DFT results

DFT-PBEsol gives Cs2WBr6 in Fm-3m an E_f of -1.22 eV/atom. Experimentally, Cs2WBr6 (Fm-3m) has a formation enthalpy of -1132 kJ/mol (single crystal, 298 K).
MS-B86bl gives HfTi2Te4Se2 in #15 (remark: doubtful: it includes the strain energy of another functional's geometry) an E_f of -0.88 eV/atom.
AM05 gives Y2Pt6Si in #166 (remark: doubtful: it includes the strain energy of another functional's geometry) an E_f of -1.05 eV/atom.
DFT (LDA) predicts that TaNb2Ag6 in #166 (remark: doubtful: it includes the strain energy of another functional's geometry) has an E_f of 0.21 eV/atom.
DFT-PBEsol predicts that Fe3CoNi3 in #160 has an E_f of 0.04 eV/atom.
HSE06+D3(BJ) predicts that ScTe3 in #63 (remark: doubtful: it includes the strain energy of another functional's geometry) has an E_f of -0.87 eV/atom.
BLYP gives Sc2IrNi2Pt in C2/m (remark: doubtful: it includes the strain energy of another functional's geometry) an E_f of -0.79 eV/atom.
DFT-r2SCAN gives Y2Sc2Ag7Hg in #1 (remark: doubtful: it includes the strain energy of another functional's geometry) an E_f of -0.32 eV/atom.
r2SCAN+rVV10 predicts that Ba2MnSi3 in #69 has an E_f of -0.43 eV/atom.
r2SCAN+D3(BJ)-ATM predicts that Zr3TiO8 in Cmmm has an E_f of -3.59 eV/atom.
r2SCAN+D3(BJ) predicts that Ta3TeSe5 in #8 has an E_f of -0.83 eV/atom.
vdW-DF-cx predicts that ordered CoZnSn0.5Si0.25Ge0.25 in #44 (remark: doubtful: it includes the strain energy of another functional's geometry) has an E_f of -0.05 eV/atom.
PET-OMAD-S (machine-learned potential) predicts that Ti2TaIr in P4/mmm has an E_f of -0.49 eV/atom.
vdW-DF-cx gives ordered K1.5Rb0.5CdCl2Br2 in #38 (remark: doubtful: it includes the strain energy of another functional's geometry) an E_f of -1.81 eV/atom.
revTPSS gives B82-Zr2Al an E_f of -0.38 eV/atom.
DFT-r2SCAN predicts that CuTiGe in #62 has an E_f of -0.47 eV/atom.